Task: estimate the PBEsol at r2SCAN's lattice result for the Al_Ga–Si_Ga center in InGaZnO4 (P2/m) (ordered rows of Ga and Zn, defect charge +1, C1 (pseudo-Cs) symmetry).
Answer: mean distance from Si to 4 O neighbours (for the defect's Si) 1.672 Å and mean distance from Al to 4 O neighbours (for the defect's Al) 1.803 Å